{"formula": "BaPdP (barium palladium phosphide)", "sg": "#109", "case": "(100)-oriented surface, 8.7 Å slab", "xc": "MACE-MPA-0 (machine-learned potential)", "surface energy per unit area [J m-2]": 0.75}
{"formula": "MnSbO4", "sg": "#13", "xc": "DFT-PBEsol", "electronic density of states near the Fermi level (within about 0.4 eV) [states/eV per atom]": 0.293, "spin polarisation of the electronic states near the Fermi level [%]": 55.26, "Hill shear modulus [GPa]": 57.58, "polycrystalline Young's modulus (Hill) [GPa]": 155.8, "highest zone-center phonon frequency of the computed cell [cm⁻¹]": 625.1, "maximum atom-resolved spin moment [μ_B]": 3.329}
{"formula": "intermetallic RuSn2", "sg": "#140", "case": "(100)-oriented surface, 12.7 Å slab", "xc": "DFT-PBEsol", "surface energy per unit area [J m-2]": 1.30}
{"formula": "Sn4PtS3Se7", "sg": "#8", "case": "sheet, 2-layer slab", "xc": "r2SCAN+rVV10", "remark": "doubtful", "CBM depth below vacuum [eV]": 5.22}
{"formula": "intermetallic Sc2IrNi3", "sg": "#166", "case": "Va_Sc (q = 0), vs. pure elements, 24 atoms/cell", "xc": "DFT-PBEsol", "E_f [eV]": 2.72}
{"formula": "A15 Mo3Pt", "sg": "#223", "case": "vanadium atom occupying a Mo lattice site, site fraction 1/24", "xc": "rMS-RPBEl", "remark": "doubtful: it includes the strain energy of another functional's geometry", "ΔE_sub [eV]": -0.51}
{"formula": "MgRh4In3", "sg": "I4/mmm", "xc": "DFT-PBEsol", "formation energy [eV/atom]": -0.50}
{"formula": "intermetallic Mg6CuZn", "sg": "#139", "xc": "PET-MAD-S 1.6 (machine-learned potential)", "lowest zone-centre optic mode frequency (negative when imaginary) [cm⁻¹]": 37.63}
{"formula": "intermetallic Co3Al4", "sg": "#160", "xc": "MEAM (force field)", "remark": "doubtful: it relaxed to a cell whose proportions differ from the given one's by over 8%", "volume [Å3/atom]": 13.6}
{"formula": "Zn3S2Te", "sg": "Imm2", "xc": "Stillinger-Weber (force field)", "volume [Å3/atom]": 22.8}
{"formula": "K2SrCd2O4 (potassium strontium cadmium oxide)", "sg": "#12", "case": "(010)-oriented surface, 3.7 Å slab", "xc": "r2SCAN+D3(BJ)-ATM", "CBM depth below vacuum [eV]": 1.38}
{"formula": "BaCrS2 (barium chromium sulfide)", "sg": "#129", "case": "(100)-oriented surface, 9.1 Å slab", "xc": "DFT-HSE06", "maximum atom-resolved spin moment [μ_B]": 3.499}
{"formula": "V2Al3", "case": "(100) film, about 9 Å thick ({310} on the underlying cubic axes), with Ga for the outermost Al", "xc": "DFT-HSE06", "calculated electronic band gap [eV]": 0.00}
{"formula": "SrPdSb (strontium palladium antimonide)", "sg": "#109", "case": "Va_Sb (q = 0), 30-atom simulation cell", "xc": "HSE03", "electronic density of states near the Fermi level (within about 0.4 eV) [states/eV per atom]": 0.391}
{"formula": "intermetallic Ag9Cu", "sg": "#123", "xc": "MACE-MPA-0 (machine-learned potential)", "formation energy [eV/atom]": 0.02}
{"formula": "Hf2Zr2C3", "sg": "P-1", "xc": "MACE-MPA-0 (machine-learned potential)", "formation energy [eV/atom]": -0.87}